r2SCAN predicts that Li$_2$GeF$_6$ (P321, No. 150) has a ⟨q$_{Bader}$⟩(Li) of 0.93 e, a ⟨q$_{Bader}$⟩(Ge) of 2.80 e and a ⟨q$_{Bader}$⟩(F) of -0.78 e.
r2SCAN predicts that Ca$_2$HfRh$_4$As$_3$ (P-4m2, No. 115) has an electronic density of states at the Fermi level N(E$_F$) of 0.39 per eV per atom.
r2SCAN predicts that Sc$_6$BiAs$_2$S$_3$ (C2/m, No. 12) has a Sc 3d PDOS per atom integrated over occupied states of 1.9, a Sc 3d-band center vs. E$_F$ (occupied states) of -3.18 eV, a Bi 6s PDOS per atom integrated over occupied states of 1.6, a Bi 6s-band center vs. E$_F$ (occupied states) of -11.50 eV, a Bi 6p PDOS per atom integrated over occupied states of 3.9 and a Bi 6p-band center vs. E$_F$ (occupied states) of -2.80 eV.
r2SCAN predicts that V6PdAs (Pm-3) has a Drude plasma frequency of 2.87 eV, an rms band velocity at the Fermi level of 2.19 ×10⁵ m/s, a ρ$_0$ × λ of 14.0 ×10⁻¹⁶ Ω m² and a transport spin polarisation of -28 %.
r2SCAN shifted to the HSE06 gap gives Na$_3$LiTi$_2$F$_{12}$ (P-42$_1$c, No. 114) a lowest photon energy with direct absorption coefficient α$_{dir}$ ≥ 1 μm⁻¹ of 7.26 eV, a calculated absorption edge offset above E$_g$ of 0.04 eV, a lowest photon energy with direct absorption coefficient α$_{dir}$ ≥ 10 μm⁻¹ of 7.34 eV, an α$_{dir}$(589 nm) of 0.00 per μm and a η$_{max}$ of an ideal 0.5 μm thick solar cell (direct transitions only) of 0.0 %.
r2SCAN predicts that Fe3IrAl4 (Pmmm) has a C44 of 21.7 GPa, a C55 of 116 GPa and a C66 of 119 GPa.
r2SCAN+U gives CaNiPdO$_4$ (Imma, No. 74) a shortest Pd–O distance of 2.01 Å, a shortest Ni–O distance of 2.07 Å and a shortest Ca–O distance of 2.16 Å.
r2SCAN+rVV10 predicts that K2AuAt (P21/m) has a mean atomic volume of 37.9 A^3/atom.
r2SCAN gives Sc$_2$ZrAu$_6$ (C2/m, No. 12) a CIELAB lightness L* of 75, an a* (CIELAB colour) of 1, a yellowness (b*) of 2 and a chroma in the CIE L*a*b* colour space of 2.
r2SCAN gives Li$_2$PbHfF$_8$ (I-4, No. 82) a formation energy of -3.42 eV per atom.
HSE06 predicts that TlSm2F7 (Cmmm) (remark: 4f levels left out) has a calculated VBM–CBM gap of 6.67 eV.
r2SCAN+rVV10 gives Y3SiTe2 (Immm) a reflectance at 450 nm of 32 %, a reflectance at 550 nm of 35 %, a reflectance at 633 nm of 34 % and a reflectance at 650 nm of 34 %.
r2SCAN predicts that BaAgCd$_2$ (Cmcm, No. 63) has a ρλ along the worst axis of 42.2 ×10⁻¹⁶ Ω m².
r2SCAN predicts that BaZnAl2 (R-3m) has a 5d-projected local density of states at the Fermi level per eV per barium atom of 0.94, a 3d-projected local density of states at the Fermi level per eV per zinc atom of 0.011 and a 3p-projected local density of states at the Fermi level per eV per aluminum atom of 0.50.
r2SCAN predicts that YbB$_6$ (Pm-3m, No. 221) has an interband imaginary permittivity ε″ at 3 eV of 6.5 and an interband imaginary permittivity ε″ at 5 eV of 8.7.
r2SCAN gives Mg$_2$PdAu$_5$ (Pbam, No. 55) a formation energy of -0.46 eV per atom.
r2SCAN+rVV10 gives C$_{28}$H$_{28}$N$_2$NiO$_2$S$_4$ (P-1, No. 2) a magnetic moment on the nitrogen atom of 0.04 μB and a magnetic moment on the nickel atom of 1.46 μB.
HSE06 predicts that La$_3$PSe$_2$ (C2/m, No. 12) has a calculated VBM–CBM gap of 0.00 eV.
HSE06 predicts that C$_{10}$H$_{17}$NO (P-1, No. 2) has a calculated direct band gap of 4.36 eV and a calculated band gap with SOC of 4.33 eV.
r2SCAN gives Cu$_6$AuSi (Amm2, No. 38) a G-modulus of 44.8 GPa, a modulus of elasticity of 123 GPa, a Poisson's ratio of 0.37, a density of 10.2 g/cm^3, a bulk modulus −V(∂P/∂V) of 161 GPa and an elastic anisotropy index Aᵁ of 1.6.
r2SCAN gives GaAlSn (P2$_1$/m, No. 11) a formation energy of 0.16 eV per atom.
r2SCAN+rVV10 predicts that C$_{14}$H$_{12}$BrNO (P2$_1$, No. 4) has a magnitude of C$_Q$(N) of 3.87 MHz, a highest nuclear quadrupole resonance frequency of nitrogen of 3.02 MHz, a principal component of the electric field gradient at the bromine site of 77.2 ×10²¹ V/m², a (V$_{xx}$ − V$_{yy}$)/V$_{zz}$ at the Br site of 0.10, a magnitude of C$_Q$(Br) of 576 MHz and a highest nuclear quadrupole resonance frequency of bromine of 288 MHz.
r2SCAN+rVV10 predicts that C5H7Cl2N5O (Pnma) has a formation energy of -0.39 eV per atom.
r2SCAN predicts that PdAu4In (C2/m) has a G-modulus of 23.1 GPa, a modulus of elasticity of 65.7 GPa, a Poisson's ratio of 0.42, a density of 15.9 g/cm^3, a bulk modulus −V(∂P/∂V) of 141 GPa and an elastic anisotropy index Aᵁ of 1.6.